Calculations on lithium on the silicon site (Li_Si) in 4H-carborundum (4H, Si(k) site, q = -3) with HSE06 yield a distance from Li to C (the 3 nearest C) of 2.02 Å, a stretching force constant between Li and C (the 3 nearest C) of 3.4 eV/Å², a distance from Li to C (the 4th nearest C) of 2.05 Å and a stretching force constant between Li and C (the 4th nearest C) of 3.0 eV/Å².